Simulation summary

* BaHf2O5 (C2/m), O vacancy, site 4i at 0.3 0 0.62: DD-RSH-CAM (remark: further charges may be stable) transition level above valence band (+2/+1) 4.41 eV, transition level below conduction band (+2/+1) 2.09 eV, transition level above valence band (+1/0) 5.27 eV, transition level below conduction band (+1/0) 1.23 eV
* BiGaTeO6 (P312), N on O's site: DD-RSH-CAM transition level above valence band (0/-1) 1.87 eV, transition level below conduction band (0/-1) 2.56 eV
* SrAl4O7 (C2/c), interstitial aluminum: HSE06 transition level above valence band (+3/+1) 3.52 eV, transition level below conduction band (+3/+1) 2.03 eV
* Y3InO6 (R-3), interstitial H: r2SCAN with HSE06 band edges transition level above valence band (+1/-1) 3.60 eV, transition level below conduction band (+1/-1) 1.60 eV
* h-BN (P63/mmc), Mg on B's site next to N on B's site: PBE0 transition level above valence band (+2/+1) 0.63 eV, transition level above valence band (+1/0) 2.24 eV, transition level above valence band (0/-1) 3.86 eV
* BiScO4 (Cmmm), F on O's site, site 4g at 0.31 0 0: r2SCAN with HSE06 band edges transition level above valence band (+1/0) 1.74 eV, transition level below conduction band (+1/0) 0.01 eV
* MgHgO2 (R-3m), Hg on Mg's site: HSE06 transition level above valence band (+2/+1) 0.15 eV, transition level below conduction band (+2/+1) 3.07 eV, transition level above valence band (+1/0) 0.76 eV, transition level below conduction band (+1/0) 2.45 eV
* Mg4Se3S (Pmn2_1), magnesium-site chromium, on the 2a site, fractional coordinates 0, 0.15, 0: HSE06 transition level above valence band (+1/0) 0.98 eV, transition level below conduction band (+1/0) 2.88 eV, transition level above valence band (0/-1) 3.05 eV, transition level below conduction band (0/-1) 0.81 eV
* double perovskite Ba2CaTeO6, antisite calcium on the barium sublattice: DD-RSH-CAM transition level above valence band (+2/+1) 1.16 eV, transition level below conduction band (+2/+1) 5.73 eV, transition level above valence band (+1/0) 1.37 eV, transition level below conduction band (+1/0) 5.52 eV, transition level above valence band (0/-2) 5.93 eV, transition level below conduction band (0/-2) 0.96 eV
* 2H-WSe2 (P63/mmc), Mg on W's site: DD-RSH-CAM (remark: further charges may be stable) transition level above valence band (0/-1) 0.35 eV, transition level below conduction band (0/-1) 1.17 eV, transition level above valence band (-1/-2) 1.18 eV, transition level below conduction band (-1/-2) 0.34 eV
* α-Bi2Te3, bismuth-site chromium: r2SCAN+rVV10 with HSE06 band edges transition level above valence band (0/-1) 0.84 eV, transition level below conduction band (0/-1) 0.02 eV
* HfSiO4 (I41/amd), Ti on Hf's site next to a vacancy of Si: PBE0 (remark: Ti_Hf–v_Si can rearrange into a lower defect) transition level above valence band (-1/-3) 3.30 eV
* Sb3O4F (P2_1/c), missing fluorine atom: r2SCAN with HSE06 band edges transition level above valence band (+1/0) 2.65 eV, transition level below conduction band (+1/0) 1.34 eV, transition level above valence band (0/-1) 2.70 eV, transition level below conduction band (0/-1) 1.29 eV
* Li3P7 (P2_12_12_1), missing phosphorus atom, on the 4a site, fractional coordinates 0.03, 0.94, 0.57: HSE06 (remark: further charges may be stable) transition level above valence band (-2/-3) 2.11 eV, transition level below conduction band (-2/-3) 0.43 eV
* BS2 (P2_1/c), missing boron atom, atomic position 4e: 0.02, 0.13, 0.25: HSE06 transition level above valence band (+1/0) 0.51 eV, transition level below conduction band (+1/0) 2.76 eV, transition level above valence band (0/-1) 1.45 eV, transition level below conduction band (0/-1) 1.82 eV
* alpha-quartz SiO2, defect pair of silicon-site aluminum and silicon-site magnesium: r2SCAN (remark: Al_Si–Mg_Si(-3) may not be converged) transition level above valence band (-2/-3) 4.02 eV